1. Pd₅Fe (010) [Cmmm, no. 65]: r2SCAN meta-GGA surface energy per unit area 1.6 J m-2
2. Ir₂Nb₃B₄ (010) [Immm, no. 71]: r2SCAN meta-GGA surface energy per unit area 2.7 J m-2